Simulation summary

manganese(II) orthophosphate (Mn3(PO4)2) (space group P21/c)
functional: r²SCAN+U and HSE06
high-frequency dielectric constant: 2.91
ionic part of the relative permittivity: 7.32
index of refraction: 1.71
optical birefringence: 0.021
reflectance in the transparent region below the gap: 0.068
electronic dipole polarizability: 14.6 Å³ per formula unit